Calculated properties

We ran r2SCAN on an O atom (bonded to 1 In and 3 Zn; 2.85 Å from the defect) at an O vacancy (charge +2; the missing O was bonded to 1 In, 1 Ga and 1 Zn; nearest metals In at 2.4 Å, Zn at 2.4 Å, Ga at 3.2 Å, Ga at 3.3 Å and In at 3.4 Å) in amorphous 1:3:2 indium-gallium-zinc oxide (remark: such values missed their lab check; a learned potential made the glass; includes a lasting rearrangement of the glass; the sign means little, as η is near 1) and found that its NQCC C_Q for ¹⁷O is -1.75 MHz and its ηQ is 0.94. When gaseous Mo(acac)2 (name: bis(acetylacetonato)molybdenum) is calculated with B2GP-PLYP-D3(BJ)//ωB97X-D3(BJ) (remark: not checked against measurements; a ground state's spin is unsure), the AEA (anion rearranges) is 0.60 eV and the vertical photodetachment energy of the anion in its rearranged form is 1.49 eV. When NH adsorbed on Co/Si-terminated CoSi(100) (A = 1.17 nm²) is calculated with RPBE//rev-vdW-DF2 (remark: not checked against measurements), the E_f per adsorbate at 0.9 nm⁻² (average, referenced to NH₃(g) and H₂(g)) is 0.37 eV, the E_f per adsorbate at 3.4 nm⁻² (average, referenced to NH₃(g) and H₂(g)) is 0.49 eV, the E_f per adsorbate at 5.1 nm⁻² (average, referenced to NH₃(g) and H₂(g)) is 0.54 eV, the E_f per adsorbate at 6.8 nm⁻² (average, referenced to NH₃(g) and H₂(g)) is 0.59 eV and the E_f per adsorbate at 10.2 nm⁻² (average, referenced to NH₃(g) and H₂(g)) is 0.73 eV. We ran harmonic transition-state theory on rev-vdW-DF2 on H₂O(a) + F(a) → HF(a) + OH(a) on θ-CuAl₂(001) (Al-terminated) (remark: this method missed its lab check on barriers; a lower minimum lies just before the saddle) and found that its log10 k_fwd (s⁻¹ per site, unit coverages) at 200 °C is 6.8, its log10 k_fwd (s⁻¹ per site, unit coverages) at 300 °C is 8.0 and its log10 k_fwd (s⁻¹ per site, unit coverages) at 400 °C is 8.9. When ZrO₂:Te (Pca2₁, Te on 3.12% of cation sites) (mechanically free, single SQS configuration Zr₃₁TeO₆₄, uniform polarization flip, spacer layers turn polar and polar layers turn into spacers) is calculated with PBEsol (remark: not checked against measurements; another path to the same state is lower), the barrier height for polarization switching is 109.3 meV per formula unit. When the gas-phase dissociative ionization e⁻ + RhMe(CO)3 → RhMe(CO)2 + CO⁺ + 2 e⁻ is calculated with PBE0-D3(BJ)//ωB97X-D3(BJ) (remark: not checked against measurements), the 0 K thermochemical threshold energy is 15.53 eV. We ran r2SCAN on O interstitial in a stack of monoclinic HfO₂(010) between two TiN(001) electrodes with 7.5 more O per nm² (at a depth of 2.4 Å into the electrode from interface 1, 9.4×10¹³ cm⁻²) (remark: one site in one model; the defect moves or rebonds away from this site; includes a wider rearrangement of the stack; not checked against measurements) and found that its defect formation energy, EF set by the metal electrode, μ from the total energy of the O₂ molecule is -0.70 eV. When Mg+V co-substituted AlN in the zinc blende structure (cation site fractions: Mg 16.7%, V 8.33%) (zero stress, one Al₃₆Mg₈V₄N₄₈ special quasirandom structure (SQS)) is calculated with HSE06 on r²SCAN+rVV10 geometries (remark: not checked against measurements), the valence band offset relative to the wurtzite phase (anion-aligned) is 0.54 eV and the conduction band edge position relative to the wurtzite conduction band edge, aligned at the anions is -0.51 eV. When a Zn atom (bonded to 4 O; 3.87 Å from the defect) at an O vacancy (charge 0; the missing O was bonded to 3 In and 1 Zn; nearest metals In at 1.5 Å, Zn at 1.8 Å, In at 2.3 Å, In at 2.9 Å and Zn at 3.3 Å) in amorphous 5:1:6 indium-gallium-zinc oxide is calculated with r2SCAN (remark: such values missed their lab check; a learned potential made the glass), the C_Q(⁶⁷Zn) is -12.6 MHz and the ηQ is 0.75. When the reaction Si-H + NH3 → Si-NH2 + H2 of one molecule with one Si-H bond in hydrogenated amorphous silicon nitride (SiN:H) with 20% H (modelled as Si44N62H26) (at one 1.48 Å bond picked as typical, with the attacked Si bonded to H at 1.48, N at 1.73, N at 1.74 and N at 1.81 Å, and the leaving H to 1 Si, at the transition state) is calculated with r²SCAN+rVV10 (remark: the glass is a bond-switching model), the atoms-in-molecules (AIM) charge on the Si undergoing attack is 3.07 e, the Bader charge q(H) of the leaving atom is -0.58 e, the Bader charge of the nitrogen from the molecule is -1.49 e and the atoms-in-molecules (AIM) net charge of the transferred hydrogen is 0.44 e. We ran RPBE on a regular Si-O bond near the interface of nitrided SiO2 on Si(001) (0.9 Å into the amorphous SiO2 from interface 1, total charge 0, reaction: among the atoms of Si-O + H2, a step that breaks H-H and forms Si-H and O-H) (remark: one path at one site in one model; a more direct path may be much lower; a higher saddle may be missing; not checked against measurements) and found that its Ea,fwd is 2.91 eV and its energy of the transition state relative to the final state is 0.52 eV. We ran PBEsol on Li(In) in bixbyite indium sesquioxide in Ia3̄ (In site with C2 symmetry, charge state -2) and found that its separation between the lithium atom and each of its 2 nearest oxygen atoms is 2.07 Å, its Li–O distance (3rd to 4th nearest O atoms) is 2.32 Å and its interatomic distance r between Li and its 5th–6th closest O atoms is 2.41 Å. When gaseous MoCl5(SMe2)⁻ (triplet, anion of: pentachloro(dimethyl sulfide)molybdenum) is calculated with ωB97M-V//ωB97X-D3(BJ) (remark: the singlet is spin-contaminated, so the true gap is probably about twice this), the singlet–triplet electronic energy gap (ES − ET) is 0.34 eV. When Si–C bond scission in SiF₃-CH₃, a molecular model of low-k organosilicate glass, via acidic hydrolysis with H₃O⁺ in water (2 additional explicit water molecules, 1 M etchant, associative mechanism) is calculated with DLPNO-CCSD(T)/CBS//B3LYP-D4 plus ωB97M-V/SMD solvation (remark: this method missed its lab check; in ωB97M-V/SMD it lies below a neighboring minimum, so is no barrier from that side; probably too high, as the hydronium must stay beside the bond), the G_rel of the 1st TS (forming Si–O bond, 25 °C, zero at separated reactants) is 65.3 kJ/mol. When a Ga atom (bonded to 4 O; 3.91 Å from the defect) at an O vacancy holding one H (charge -1; as H on metal; the missing O was bonded to 2 In, 1 Ga and 1 Zn; nearest metals Zn at 1.8 Å, Ga at 1.9 Å, In at 2.0 Å, In at 2.6 Å and In at 3.8 Å) in low-density non-crystalline InGaZnO₄ (mass density 5.24 g/cm³) is calculated with LAK on r²SCAN geometries (remark: such values missed their lab check; a learned potential made the glass; it may ionize in a larger cell; metals trap two of the electrons, and in HSE06 such forms are almost never as stable as charge +1), the ⁷¹Ga C_Q is -11.6 MHz. We ran r2SCAN on Oᵢ in ordered Hf₀.₅Zr₀.₅O₂ in Pc (polar orthorhombic phase, Hf and Zr in alternate (001) planes, charge 0, at a 3-fold site of O, C1 symmetry, local vibrational mode: the only one, mainly a stretch of O-O) (remark: its lab check passed, but had no case like this; the structure may be metastable in r2SCAN) and found that its isotopic shift in harmonic frequency when the defect's ¹⁶O is replaced by ¹⁸O is -28.6 1/cm and its Δω_harm (¹⁶O → ¹⁸O, one O at 1.45 Å from the defect O) is -23.3 1/cm. We ran HSE06 on w-GaN:Yb with Yb at 33.3% of cation sites (zero stress, one Ga₃₂Yb₁₆N₄₈ special quasirandom structure (SQS)) (remark: this method missed its lab check; 4f levels left out) and found that its calculated energy band gap (counting any defect levels) is 3.09 eV. We ran RPBE//rev-vdW-DF2 on the surface reaction NH₃_ads → NH₂_ads + H_ads on Mo(110) with 2.9 × 10¹⁴ cm⁻² of preadsorbed (CH₃)₃CN (A = 1.75 nm²) and found that its barrier height from the adsorbed reactant to the transition state is 0.76 eV and its reverse barrier height, Eb,rev, from products at infinite separation on the surface is 1.64 eV. We ran r2SCAN on w-Al₀.₇₅Sc₀.₂₅N:B with B at 8.33% of cation sites ((0001)-oriented film at +3% biaxial strain, single Al₃₂Sc₁₂B₄N₄₈ special quasirandom structure, lowest unconstrained polarization-switching path found for 48 formula units) (remark: not checked against measurements) and found that its barrier height for polarization switching is 44.4 meV per formula unit. We ran rev-vdW-DF2 on Hf adatom on free-standing monolayer 2H-WS₂ and found that its stable charge state at midgap Fermi level is 1 e. When the reaction C6H13S* + H* → HexSH at a full inhibitor layer of hexanethiol (bound by HexSH + OH* → C6H13S* + H2O; 4.5 per nm²) on a-Al₂O₃ (7.2 OH/nm²) (supercell area of 1.11 nm²) is calculated with transition-state theory on optB88-vdW//r²SCAN+rVV10 (remark: r2SCAN+rVV10 missed its lab check on layers' densities and losses; one patch of a glass that a learned potential made; the slab has a lower form), the common logarithm of the net per-site reaction rate in s⁻¹ at 150 °C, competition from other reactions ignored is -4.6, the common logarithm of the net per-site reaction rate in s⁻¹ at 250 °C, competition from other reactions ignored is 0.1, the common logarithm of the net per-site reaction rate in s⁻¹ at 350 °C, competition from other reactions ignored is 3.3 and the common logarithm of the net per-site reaction rate in s⁻¹ at 450 °C, competition from other reactions ignored is 5.5. When wurtzite Al₀.₆₇Sc₀.₃₃N with 8.33% Mg on the cation sublattice and 8.33% O on the anion sublattice (stress-free, Al₂₈Sc₁₆Mg₄N₄₄O₄ SQS supercell, one configuration, monodomain) is calculated with r²SCAN+rVV10, the frozen-ion piezoelectric stress coefficient e33 is -0.40 C/m2, the internal-strain contribution to the piezoelectric constant e33 is 3.32 C/m2 and the C33 at fixed internal atomic coordinates is 344 GPa. We ran DD-RSH-CAM on Cuᵢ in magnesium monoxide (MgO) (remark: a lower state may be missing; this method missed its lab check on levels) and found that its luminescence band width at 300 K for capture of an electron by the defect with charge +2 is 0.87 eV. We ran optB88-vdW//rev-vdW-DF2 on NH₂/Ru(101̄5) (A = 1.35 nm²) (remark: a forced packing, past saturation) and found that its E_f per adsorbate at 16.2 nm⁻² (average, referenced to NH₃(g) and H₂(g)) is 0.09 eV. We ran RPBE//rev-vdW-DF2 on C₂H₄(ads) on Cu(111) (remark: the same calculation in rev-vdW-DF2 missed its lab check) and found that its surface binding energy of the adsorbate, Eb (negative if bound) is 0.23 eV and its formation energy (reference species: CH₄(g), H₂(g)) is 2.65 eV. We ran DD-PBE0 on HSE06 geometries on Ti(Hf) in monoclinic hafnium dioxide (charge -1, spin 1/2, about C1 symmetry, nucleus: Hf with 7 O at 2.04 to 2.29 Å, 3.22 Å from the atom with the most spin) and found that its atomic spin population (Voronoi partitioning) is 0.000 electrons. When AsH3 adsorbed on Si0.5Ge0.5(100)-(2×1), with one H on each dimer atom (1.22 nm² cell, gas at 10 Pa) is calculated with transition-state theory on optB88-vdW//r²SCAN+rVV10 (remark: not checked against measurements; one random arrangement of the alloy), the log10 θeq of the intact molecule at 250 °C, neglecting reactions is -8.4. We ran optB88-vdW//rev-vdW-DF2 on Al(CH₃)Cl* → Al(CH₃)* + Cl* on Al/Ir-terminated IrAl(110) (remark: the same calculation in rev-vdW-DF2 missed its lab check) and found that its barrier height from the adsorbed reactant to the transition state is 0.23 eV. When a Si vacancy near the SiO₂/Si₀.₇₅Ge₀.₂₅(001) interface (Si₀.₇₅Ge₀.₂₅ strained to Si) (2.0 Å into the Si0.75Ge0.25 from interface 2, at a site bonded to 4 Si, Fermi level at the VBM of Si0.75Ge0.25, against Si) is calculated with r2SCAN (remark: one site in one model; the defect moves or rebonds away from this site; includes a wider rearrangement of the stack; not converged with the cell's size; not checked against measurements), the defect formation energy E_f for q = 0 is 2.22 eV, the defect formation energy E_f for q = -1 is 3.14 eV and the defect formation energy E_f for q = -2 is 4.05 eV. When an O atom (bonded to 1 In and 3 Zn; 3.37 Å from the defect) at an O vacancy (charge +2; the missing O was bonded to 1 In and 3 Zn; nearest metals In at 1.6 Å, Zn at 2.5 Å, Zn at 2.5 Å, Zn at 2.7 Å and Ga at 3.0 Å) in amorphous 1:1:4 indium-gallium-zinc oxide is calculated with r2SCAN (remark: not checked against measurements; a learned potential made the glass; without the cell's charged background, about 0.2 eV higher per unit of positive charge; with the core hole its sign may differ), the O 1s XPS binding energy shift (initial-state approximation) referenced to the mean of all O sites in the defect-free film is 0.15 eV and the initial-state O 1s core-level shift (CLS) from the same atom's binding energy in the pristine structure is -0.18 eV. When gaseous InMe2(vinyl) is calculated with PBE0-D3(BJ), the total dipole moment is 0.18 D, the HOMO level is -7.09 eV, the calculated HOMO-LUMO energy gap is 5.88 eV, the ZPVE is 293.2 kJ/mol, the standard molar entropy at 298 K is 404 J/(mol K) and the harmonic frequency of the strongest IR band is 737 1/cm. We ran PBEsol on the band of the antisymmetric deformation of CH3 bonded to O (2 modes per cell) at the reacting site after the step O-H* + Si(nPr)(OMe)3 → O-Si(nPr)(OMe)2* + MeOH on α-cristobalite SiO2(101) with 4.9 single silanols per nm² (1.6 nm² cell) (remark: such values missed their lab check in r2SCAN+rVV10; the product may have lower forms) and found that its harmonic band position averaged over modes with intensities as weights is 1428 1/cm.